Computed values

compound; symmetry; case; functional; remark; result
ordered MgSe₀.₅S₀.₅; P4̄m2; ε_[100] = -3%, uniaxial; HSE06 hybrid DFT; -; calculated bandgap energy 3.71 eV
Ge4 Nb1 Ti2 Zr3; Amm2; -; PET-MAD-S 1.6 (machine-learned potential); -; atomic volume 17.9 Å³/atom
Fe1 Pd5; R32; -; OFR2; -; "density of states within about 0.2 eV of the Fermi energy 0.808 states/eV per atom; spin polarization around the Fermi energy -51.28 %; largest single-site spin moment (m_max) 3.390 Bohr magnetons"
Ir2 Ta3 Zr3; Pmm2; -; r2SCAN+SOC; doubtful: it includes the strain energy of another functional's geometry; E_f -0.48 eV atom⁻¹
Al5 Mn2 Mo1; I4/mmm; ε_[100] = -4.5%, uniaxial; HSEsol; -; calculated bandgap energy 0.00 eV
Ag1 Au1 Ba4 O6; Cmcm; at p = 20 GPa; r2SCAN meta-GGA; -; effective mass of electrons 0.97 m₀
Co7 Cu1; Fm3̄m; at the lattice parameters of Pd₇Cu; WC; -; calculated bandgap energy 0.00 eV
La4TiPS2; P2/m; -; r2SCAN meta-GGA; -; calculated bandgap energy 0.00 eV